Simulation summary

| Formula | Case | Functional | Ground state multiplicity M |
|---|---|---|---|
| gaseous MnMe⁺ | cation of: methylmanganese | ωB97M-V//ωB97X-D3(BJ) | 6 |